First-principles data

double perovskite MoZnBa2O6 | DFT-r2SCAN | DOS effective mass md* of the conduction band 3.5 m_0 | conduction-band effective DOS at room temperature 1.7e+20 cm⁻³ | energy of the next conduction band above the lowest one 0.63 eV | effective mass (holes) 0.98 m_0 | hole density-of-states effective mass 9.5 m_0 | effective density of states in the valence band at room temperature 7.3e+20 cm⁻³
Ga3PtSc2 (Pmm2) | DFT-r2SCAN | hyperbolic bandwidth 0.00 eV | mean ε2 over 800–2500 nm (interband only, no Drude term) 34
VGaMg2N4 (Pmn2_1) | DFT-r2SCAN | single-crystal elastic constant C11 279 GPa | single-crystal elastic constant C12 109 GPa | single-crystal elastic constant C13 101 GPa | single-crystal elastic constant C22 263 GPa | single-crystal elastic constant C23 110 GPa | single-crystal elastic constant C33 226 GPa
Ba3In4O9 (R32) | DFT-r2SCAN | conduction-band effective mass parallel to the ab plane 0.30 m_0 | effective mass of electrons along the crystallographic c axis 0.26 m_0
MnAgOTe (P4/nmm) | DFT-r2SCAN | Vzz(O) -5.66 ×10²¹ V/m² | quadrupole asymmetry parameter for oxygen 0.00 | modulus of the oxygen nuclear quadrupole coupling e²Qq/h 3.51 MHz | highest O NQR frequency 1.05 MHz | Vzz(Te) -24.4 ×10²¹ V/m² | quadrupole asymmetry parameter for tellurium 0.00
Au3Cs3As2 (R-3m) | r2SCAN+rVV10 | Vzz(As) -1.47 ×10²¹ V/m² | quadrupole asymmetry parameter for arsenic 0.00 | modulus of the arsenic nuclear quadrupole coupling e²Qq/h 11.0 MHz | highest As NQR frequency 5.52 MHz
Sc2La2Sb2P (I4/mmm) | r2SCAN+rVV10 | N(EF) 0.80 per eV per atom
Mg2In2Bi (P-1) | r2SCAN+rVV10 | bulk modulus 45 GPa
Mn3CrSn2P6O24 (P1) | r2SCAN+U | single-crystal elastic constant C11 196 GPa | single-crystal elastic constant C12 111 GPa | single-crystal elastic constant C13 99.3 GPa | single-crystal elastic constant C22 212 GPa | single-crystal elastic constant C23 118 GPa | single-crystal elastic constant C33 212 GPa
AgTaBr6 (C2/m) | DFT-HSE06 | calculated direct gap Eg^dir 1.81 eV | calculated electronic band gap Eg with SOC included 1.76 eV | calculated spin-orbit-corrected direct band-gap energy 1.76 eV
ScCo2RbCl8 (C2/m) | r2SCAN+U+rVV10 | average electron effective mass 24.00 m_0
CdTl2F8 (C2/m) | DFT-r2SCAN | energy spacing of the two uppermost valence bands 0.32 eV
CuCe2Br8 (P1) | r2SCAN+rVV10 | calculated bandgap energy 0.00 eV
PaPdTlSe3 (Cmcm) | r2SCAN+rVV10 shifted to the HSE06 gap | index of refraction for a-polarized light (589 nm) 3.87 | refractive index at 589 nm for light polarized along b 3.48 | refractive index n in the crystallographic c direction at λ = 589 nm 4.82
Nb3MgBi6O18 (P1) | DFT-r2SCAN | spontaneous magnetization 0.030 T
AuPd2Mg2Sc5 (P4/mbm) | DFT-r2SCAN | mean atomic volume 21.4 Å³ per atom
Ta3GdO9 (P2_1/m) | DFT-r2SCAN | bulk modulus 148 GPa
Zn3Co (P6_3/mmc) | DFT-r2SCAN | unscreened Drude ħω_p 3.66 eV | smallest principal value of unscreened ħω_p 2.66 eV | energy of the lowest-lying plasmon 14.48 eV | plasmonic quality factor −ε1/ε2 at 633 nm 0.34 | solar energy absorption of an opaque layer 38 % | visible light transmittance of a 10 nm film 24 %
CdMgSeS (P3m1) | r2SCAN+rVV10 | single-crystal elastic constant C11 79.9 GPa | single-crystal elastic constant C12 48.6 GPa | single-crystal elastic constant C13 41.5 GPa | single-crystal elastic constant C33 87.2 GPa | single-crystal elastic constant C44 14.1 GPa | single-crystal elastic constant C14 -0.8 GPa
C17H17NO4Zn (C2) | DFT-HSE06 | calculated bandgap energy 5.15 eV
aluminum thiophosphate (P222) | r2SCAN+rVV10 shifted to the HSE06 gap | lowest photon energy with direct absorption coefficient α_dir ≥ 1 μm⁻¹ 3.99 eV | calculated offset of the absorption onset above the band gap 0.32 eV | lowest photon energy with direct absorption coefficient α_dir ≥ 10 μm⁻¹ 4.99 eV | α at 589 nm (direct transitions only) 0.00 per μm | ideal solar cell efficiency for a 0.5 μm thick absorber with direct absorption only 0.0 %
Cr2AlAg2S6 (C2/m) | DFT-r2SCAN | bulk modulus 64 GPa
PtKCsP2 (Cmcm) | r2SCAN+rVV10 | avg. Bader vol. (Cs) 36.3 Å3 | avg. Bader vol. (K) 20.8 Å3 | avg. Bader vol. (Pt) 23.7 Å3 | avg. Bader vol. (P) 28.7 Å3
Rb3Na(BO3)2 (P-3m1) | r2SCAN shifted to the HSE06 gap | ordinary refractive index at 589 nm 3.31 | refractive index n in the crystallographic c direction at λ = 589 nm 1.55
Al2RhCo (P4/mmm) | DFT-r2SCAN | λ_dip (reflectance) 510 nm | reflectance at the dip 43 %
Na3NdTb2Se6 (C2/m) | DFT-HSE06 (remark: 4f levels left out) | calculated bandgap energy 2.56 eV
stannite-type copper magnesium tin selenide | DFT-r2SCAN | Cu 3d PDOS per atom integrated over occupied states 9.8 | Cu 3d-band center vs. VBM (occupied states) -1.76 eV | Sn 5s PDOS per atom integrated over occupied states 1.3 | Sn 5s-band center vs. VBM (occupied states) -8.57 eV | Sn 5p PDOS per atom integrated over occupied states 2.0 | Se 4p PDOS per atom integrated over occupied states 4.8
Pt3Rh2Co (P2_1/m) | DFT-r2SCAN | total magnetic moment per atom 0.81 Bohr magnetons per atom
Pr2Mn3Sb4S12 (P-1) | DFT-r2SCAN | dNN(Mn–S) 2.45 angstrom | dNN(Sb–S) 2.48 angstrom | dNN(Pr–S) 2.92 angstrom
Pt12RhMn3 (P4/mmm) | DFT-r2SCAN | N(EF) 0.84 per eV per atom
Rb4CeDy3S8 (R-3m) | r2SCAN+rVV10 | dNN(Dy–S) 2.76 angstrom | dNN(Ce–S) 2.85 angstrom | dNN(Rb–S) 3.26 angstrom
Al2CuMn (P4/mmm) | DFT-r2SCAN | Mn local moment 3.05 μB | Cu local moment -0.03 μB | Al local moment -0.08 μB